DFT results

With r2SCAN with semicore states, we obtain for a Ga atom (bonded to 5 O at 1.85 to 2.24 Å) in Ga-Zn-O in the amorphous phase (Ga:Zn at. ratio 2:1) (quenched, defect-free, sample ID 6) (remark: such values missed their lab check; a learned potential made the glass) a ⁷¹Ga quadrupole coupling C_Q (eQV_zz/h) of -15.8 MHz.

Calculations on an N atom (in C4H12HfN2; bonded to 2 C and Hf, and to Hf of the surface) of the adsorbed product of the step O-H* + O-Hf(NMe2)3* → (O)2Hf(NMe2)2* + HNMe2 (earlier: Hf(NMe2)4 binds at O-H and loses NMe2 as HNMe2) on hydroxylated m-HfO2(001) slab with 7.6 bridge-bonded OH per nm² of surface (adsorbate coverage of 0.95 per nm²) with r2SCAN+rVV10 (remark: the product may have lower forms) yield a shortest N–C bond of 1.46 angstrom, a largest bonded N–C distance of 1.47 angstrom, a d(N–Hf) of 2.20 angstrom, an adsorbate–substrate bond distance d(N–Hf) of 2.35 angstrom and a height above the topmost non-hydrogen atom of the adsorbate-free surface of 1.2 angstrom.

Calculations on a Zn atom (with a share of the trapped electrons; neighbours O at 1.93, 2.00 and 2.05 Å; nearest metal Zn at 2.53 Å; 3.89 Å from the defect) at interstitial H (charge -1; as a hydroxyl; nearest metals Ga at 2.5 Å, In at 2.7 Å, In at 3.0 Å, Ga at 3.1 Å and Zn at 3.1 Å) in a-InGaZnO (In:Ga:Zn = 1:2:1) with HSE06 ΔSCF on r2SCAN geometries (remark: not checked against measurements; a learned potential made the glass; it may ionize in a larger cell; metals trap two of the electrons, and in HSE06 such forms are almost never as stable as charge +1; without the cell's charged background, about 0.2 eV higher per unit of positive charge) yield a Zn 2p BE shift vs. mean Zn BE of the defect-free film of -0.70 eV.

With r2SCAN, we obtain for an O atom (bonded to 3 Ga; 3.39 Å from the defect) at an O vacancy holding one H (charge -1; as H on metal; the missing O was bonded to 2 Ga and 1 Zn; nearest metals Ga at 1.6 Å, Ga at 1.6 Å, Zn at 2.3 Å, Ga at 2.9 Å and Ga at 3.1 Å) in Ga-Zn-O in the amorphous phase (Ga:Zn at. ratio 5:1) (remark: such values missed their lab check; a learned potential made the glass; metals trap two of the electrons) a C_Q(¹⁷O) of 4.38 MHz and a ηQ of 0.75.

Calculations on a H interstitial complexed with Sc incorporated on the Al sublattice in wurtzite AlN (total spin moment of 1 μB in the 0 charge state and 0 μB in the -1 charge state) with r2SCAN (remark: one charge is never the lowest (negative U); such barriers missed their lab check, and real ones can be far lower) yield an electron capture barrier Eb (classical, CCD, initial charge state q = 0) of 0.88 eV, a nonradiative electron capture barrier in the Marcus approximation, charge state 0 before capture of 1.29 eV, an Eb,p (classical, CC diagram, q = -1 before capture) of 0.23 eV and a Marcus barrier for valence-band hole capture by the -1 charge state of 0.07 eV.

With r2SCAN, we obtain for sulfur-doped In2O3 (Ia-3) with [S_O] = 1.9×10²¹ cm⁻³ (4.17% of that sublattice) (periodic array of neutral dopants, at the undoped r2SCAN lattice, site symmetry 1) (remark: not checked against measurements) an average bond length around S of 2.422 angstrom, a shortest bond length around S of 2.347 angstrom, a longest bond distance from S to its first coordination shell of 2.493 angstrom, a S off-center displacement of 0.21 angstrom and an average first-nearest-neighbor (1NN) distance at the host site prior to substitution of 2.188 angstrom.

With HISS, we obtain for F_i in amorphous InGaZnO4 with a low mass density of 4.75 g/cm³ (site where it relaxes to a fluoride ion in the -1 charge state, F coordinated to Zn (1.93 Å) and In (2.25 Å), Fermi level at the CBM, relative to ½F2) (remark: a learned potential made the glass; not checked against measurements; one site in one model) a ΔEf (charge -1) of -4.29 eV.

With r2SCAN+rVV10//rev-vdW-DF2, we obtain for the reaction Si2H6* → 2 SiH3* on Si-terminated IrSi(011) (axes b < a < c) precovered with 4.4 PF3 per nm² (supercell area of 1.57 nm²) (remark: the same calculation in rev-vdW-DF2 missed its lab check on clean surfaces' barriers; only an estimate, as no saddle converged; further bonds break past the saddle) an intrinsic activation energy of the surface step, from the adsorbed reactant of 1.21 eV and a TS energy vs. gas-phase reactant of 0.85 eV.

Calculations on a Li interstitial complexed with a vacancy in Ge-I (total spin moment of 1 μB in the -2 charge state and 0 μB in the -3 charge state) with DD-r2SCAN (remark: from an extrapolated curve; such values missed their lab check) yield a reorganisation energy λ for q = -2, starting at the q = -3 equilibrium geometry of 0.05 eV and a mean number of phonons emitted (Huang–Rhys factor) on relaxing in charge state -2 from the charge -3 geometry of 4.4.

Calculations on the recoil ejection of Pt from the surface of clean Pt(110) surface (outward impulse perpendicular to the surface on the uppermost Pt atom with 7 Pt–Pt bonds to the slab, recoil energy 6.973 eV, 0 K cell of area 0.87 nm², single simulation) with r2SCAN molecular dynamics yield a peak restoring force on Pt of 2.71 eV/Å, a Pt rise at F_max of 1.01 angstrom, a polar emission angle as the Pt comes clear of the surface of 1 °, an in-plane kinetic energy of Pt on leaving the surface of 0.00 eV, a kinetic energy of the substrate when Pt clears the surface of 0.38 eV and a maximum displacement magnitude among slab atoms when the Pt recoil has just cleared the surface of 0.27 angstrom.

With HSE06-D3(BJ)//r2SCAN+rVV10, we obtain for the reaction Si-H* + PO(OMe)3 → Si-PO(OMe)2* + MeOH (ligand exchange on a hydrogen-ended surface) on H/Si(100)-(2×1) with one H at each end of every dimer (cell area 1.18 nm²) (remark: not checked against measurements) an Ea (from the adsorbed state) of 2.77 eV, a TS energy relative to isolated reactants of 2.18 eV, a reverse activation barrier Ea,r with respect to the adsorbed products of 2.29 eV and an overall Ea (max. rise from any state to a later state, incl. desorption) of 2.77 eV.

With r2SCAN with HSE06 band edges, we obtain for Ag incorporated on the Dy sublattice in Dy2O3 [Ia-3, no. 206] (site 8a, first coordination shell 6 × O, average site–O distance 2.28 Å) (remark: less sure for a partly filled d or f shell; the host's gap may be too narrow) a (+2/+1) level relative to the valence band maximum of 0.83 eV, a (+2/+1) level's depth below the conduction band minimum of 4.62 eV, a (+1/0) level relative to the valence band maximum of 1.26 eV, a donor ionization energy (+1/0) of 4.19 eV, an acceptor ionization energy (0/-1) of 2.02 eV and a (0/-1) level's depth below the conduction band minimum of 3.43 eV.